First-principles data

Within SevenNet-l3i5 (machine-learned potential), La7O5F11 in C2 is found to have a lowest optical phonon at the zone centre (negative if imaginary) of -30.70 cm⁻¹.
Within PET-OMat-S (machine-learned potential), AuCuSb in F-43m is found to have a volume of 21.1 Å³/atom.